Q: What does r2SCAN+rVV10 give for the reaction P-O + HF → P-F + H-O of one molecule with one P-O bond in phosphosilicate glass (P/Si molar ratio 0.125, simulated as Si$_{32}$P$_{4}$O$_{74}$) (at one 1.59 Å bond picked for a low product, with the attacked P bonded to 4 O, and the leaving O to 2 P at an angle of 132° to the bond, with the molecule beside it, before it reacts) (remark: the glass is a bond-switching model)?
A: The Bader atomic charge Q of the attacked phosphorus centre is 3.77 e, the AIM charge on the departing oxygen atom is -1.55 e, the partial charge (Bader) on the molecule's F is -0.80 e and the QTAIM charge of the transferred H atom is 0.76 e.

Task: estimate the PBEsol ΔSCF on r2SCAN geometries result for a Sc$_{\mathrm{Hf}}$ center in monoclinic HZO in Pc (polar orthorhombic phase, Hf and Zr in alternate (001) planes, charge -1, atom: O with 2 Zr at 2.10 to 2.24 Å, 1 Hf at 2.19 Å and 1 Sc at 2.19 Å, 2.2 Å from the defect) (remark: such values missed their lab check).
Answer: oxygen 1s core-electron binding energy minus its value at the same site in the defect-free lattice -0.41 eV and O 1s XPS chemical shift vs. the mean of all oxygen sites in the defect-free crystal -0.18 eV